Simulation summary

antifluorite dipotassium polonide(111) slab, 9.6 Å film / hybrid DFT (HSE06) / computed minimum vertical band gap: 2.380 eV
Te₂As₂S [P-1], ultrathin sheet, 1 layer / rVV10 / computed minimum vertical band gap: 0.392 eV
InAlSb₂(100) slab [P-4m2], 20.2 Å film / PBEsol+D3 / computed minimum vertical band gap: 0.752 eV
ThNiPb [F-43m] / DFT-PBEsol / computed minimum vertical band gap: 0.323 eV
InGa₄P₄As [Cm] / hybrid DFT (HSE06) / computed minimum vertical band gap: 2.025 eV
CuGaOS [P2₁/c] / hybrid DFT (HSE06) / computed minimum vertical band gap: 1.164 eV
CaZnPH(11-20) slab [P6₃mc], 7.9 Å film / BLYP / computed minimum vertical band gap: 1.723 eV
CoPTe(010) slab [Pca2₁], 11.6 Å film / GW (G0W0@PBE) / computed minimum vertical band gap: 0.893 eV
Cs₂Rb₂OAt₂(100) slab [I4/mmm], 8.5 Å film / DFT-PBEsol / computed minimum vertical band gap: 0.651 eV
SrMgGe [Pnma] / GW (G0W0@r2SCAN) / computed minimum vertical band gap: 0.416 eV
Hg₂Zn₃S₂Te₃ [Imm2] / AM05 (remark: doubtful: the gap is so narrow that the bands may be crossed or inverted) / computed minimum vertical band gap: 0.098 eV
LiAgC₂(11-20) slab [P-6m2], 9.4 Å film / hybrid DFT (HSE06) / computed minimum vertical band gap: 3.024 eV
PbSn₂Se₂Te(11-20) slab [P3m1], 8.6 Å film / DFT (r2SCAN) / computed minimum vertical band gap: 1.245 eV
SnGe₅(010) slab [P2₁/m], 6.2 Å film, hydrogen-capped / hybrid DFT (HSE06) / computed minimum vertical band gap: 2.039 eV
RaI4 [P-1] / hybrid DFT (HSE06) / computed minimum vertical band gap: 2.378 eV
IrSiTe(010) slab [P2₁/c], 12.5 Å film / HSEsol / computed minimum vertical band gap: 0.648 eV